TiMoC2 (R3m); DFT-r2SCAN; magnetic moment: 0.0 μB/atom
tetragonal ordered Ta₀.₄Nb₀.₆Re(001) surface (P4/mmm, No. 123); DFT-r2SCAN; surface energy: 3.5 J/m2
tetragonal Sc₂Hf₃N₅ (I4/mmm, No. 139); DFT-r2SCAN; volume: 11 Å³/atom
V2InC (P63/mmc); DFT-r2SCAN; magnetic moment: 0.0 μB/atom
orthorhombic Tm₃GaO₆ (Cmc2₁, No. 36); DFT-r2SCAN; density: 8.88 g/cm³; energy above competing phases: 8 meV/atom
orthorhombic FeNi₇N (Pmma, No. 51); DFT-r2SCAN; density: 8.51 g/cm³; energy above competing phases: 92 meV/atom; cohesive energy: 4.64 eV/atom; states at Fermi level: 0.89 per eV per atom
tetragonal NaCrAs (P4/nmm, No. 129); r2SCAN+rVV10; volume: 19 Å³/atom
PrRhTe (F-43m), (110) surface; DFT-r2SCAN (remark: 4f levels left out); ionization potential: 3.3 eV
tetragonal KMo₄O₈ (I4/m, No. 87); r2SCAN+U+rVV10; formation energy: -2.0 eV/atom
cubic Ca₃SnTe₄ (Pm-3m, No. 221); DFT-r2SCAN; formation energy: -1.5 eV/atom
Mg2TeSe (I-42d); DFT-HSE06; theoretical band gap: 3.3 eV
trigonal Fe₂₁Ge₄BAs₃(0001) surface (P-3m1, No. 164), slab: large; RPBE; adsorption energy of H by RPBE: -0.62 eV; adsorption energy of S by RPBE: -1.60 eV; adsorption energy of H less that of S by RPBE: 0.98 eV